Calculated properties

formula & symmetry & case & method & remark & surface energy [J/m²] \\
\hline
SiPF7 & P1 & (001) surface & r²SCAN+rVV10 & - & 0.12 \\
C54-titanium disilicide (3 1 1) & - & - & r²SCAN & - & 1.82 \\
AlCoO₃ (0001) & R3̄ & NSP calculation & r²SCAN & - & 2.45 \\
SnSc₂S₄ (0 0 1) & Pnma & - & r²SCAN & - & 0.52 \\
ZrMoN2 & Pnma & (011) surface & r²SCAN & - & 2.14 \\
Hf₄BaRb₂Ge₃O₁₆ (1 1 0) & Cm & - & r²SCAN & may be polar & 0.79 \\
Ba₂KSiO₄F (1 0 0) & I4/mcm & - & r²SCAN & - & 0.66 \\
MnGe₂O₆ (1 0 0) & P4₂/mnm & - & r²SCAN & - & 1.26 \\
CuLiSi (1 0 0) & Pnma & - & r²SCAN & perhaps lowered by a distortion & 0.92 \\
cesium iodate (CsIO₃) & R3m & (0001) face & r²SCAN+rVV10 & may be polar & 0.60 \\
GeSeS (1 1 2) & I2₁2₁2₁ & - & r²SCAN & - & 0.39 \\
WPrN₃ (1 0 0) & Pna2₁ & - & r²SCAN & - & 1.36 \\